| compound | space group | method | result |
|---|---|---|---|
| S2 Se2 Sn3 | C2/m, monoclinic | optB86b-vdW | chain–chain binding energy E_bind 348 meV/Å |
| La3 Sb2 Te1 | Immm, orthorhombic | r2SCAN+rVV10 | formation energy from the elements -1.67 eV per atom |
| ordered Hg0.2Cd0.8Te | R3m, rhombohedral | Boltzmann equation in r2SCAN+rVV10 | fraction of the phonon thermal conductivity carried by interband tunneling at room temperature (r2SCAN BTE) 7.96 %; max-to-min anisotropy ratio of the phonon thermal conductivity at room temperature from r²SCAN BTE calculations 1.51; lowest directional κL at room temperature (r2SCAN, phonon BTE) 1.03 W m-1 K-1; ⟨Γ/ω⟩ (phonon BTE, r2SCAN, 300 K) 4.50 %; orientation-averaged phonon thermal conductivity at room temperature from r²SCAN Boltzmann transport calculations 1.38 W m-1 K-1 |
| Pb2ZrTiO6 (PZT 50/50) | I4mm, tetragonal | r2SCAN with the gap of HSE06, with independent particles | thin-film extinction coefficient (k) at λ = 532 nm 0.00; optical constant n of the film at a wavelength of 532 nm 2.48 |